Simulation summary

[DFT (r2SCAN)] Mn3ZnCN [P-3m1]: electric field gradient (EFG) Vzz at nitrogen nuclei = -0.56 ×10²¹ V/m², nitrogen electric field gradient (EFG) asymmetry parameter = 0.50, N quadrupolar coupling constant CQ (absolute value) = 0.279 MHz, N NQR frequency ν_NQR (highest line) = 0.244 MHz
[r²SCAN+U+rVV10] K₃MnCl₇ [#127]: electric field gradient (EFG) Vzz at manganese nuclei = -1.51 ×10²¹ V/m², manganese electric field gradient (EFG) asymmetry parameter = 0.29, Mn quadrupolar coupling constant CQ (absolute value) = 12.0 MHz, Mn NQR frequency ν_NQR (highest line) = 3.55 MHz
[DFT (r2SCAN)] CaB₆ [#221]: electric field gradient (EFG) Vzz at calcium nuclei = 0.00 ×10²¹ V/m², electric field gradient (EFG) Vzz at boron nuclei = -1.24 ×10²¹ V/m², boron electric field gradient (EFG) asymmetry parameter = 0.00, B quadrupolar coupling constant CQ (absolute value) = 1.21 MHz, B NQR frequency ν_NQR (highest line) = 0.607 MHz
[r²SCAN+rVV10] C24H22Cl2CoN6O2 [P-1]: electric field gradient (EFG) Vzz at cobalt nuclei = -11.2 ×10²¹ V/m², cobalt electric field gradient (EFG) asymmetry parameter = 0.83, Co quadrupolar coupling constant CQ (absolute value) = 114 MHz, Co NQR frequency ν_NQR (highest line) = 22.6 MHz, electric field gradient (EFG) Vzz at oxygen nuclei = -14.9 ×10²¹ V/m², oxygen electric field gradient (EFG) asymmetry parameter = 0.24
[r²SCAN+rVV10] Na₂Ag₃Br₈ [#12]: electric field gradient (EFG) Vzz at sodium nuclei = -0.35 ×10²¹ V/m², sodium electric field gradient (EFG) asymmetry parameter = 0.22, Na quadrupolar coupling constant CQ (absolute value) = 0.874 MHz, Na NQR frequency ν_NQR (highest line) = 0.441 MHz
[DFT (r2SCAN)] Ti₅Ta [#8]: electric field gradient (EFG) Vzz at tantalum nuclei = 13.0 ×10²¹ V/m², tantalum electric field gradient (EFG) asymmetry parameter = 0.52, Ta quadrupolar coupling constant CQ (absolute value) = 997 MHz, Ta NQR frequency ν_NQR (highest line) = 208 MHz
[r²SCAN+rVV10] BaCaCdSb₂ [#36]: electric field gradient (EFG) Vzz at barium nuclei = 2.87 ×10²¹ V/m², barium electric field gradient (EFG) asymmetry parameter = 0.73, Ba quadrupolar coupling constant CQ (absolute value) = 16.4 MHz, Ba NQR frequency ν_NQR (highest line) = 8.91 MHz, electric field gradient (EFG) Vzz at calcium nuclei = 1.24 ×10²¹ V/m², calcium electric field gradient (EFG) asymmetry parameter = 0.06
[DFT (r2SCAN)] MgIn₂O₄ [#91]: electric field gradient (EFG) Vzz at magnesium nuclei = -0.27 ×10²¹ V/m², magnesium electric field gradient (EFG) asymmetry parameter = 0.08, Mg quadrupolar coupling constant CQ (absolute value) = 1.30 MHz, Mg NQR frequency ν_NQR (highest line) = 0.388 MHz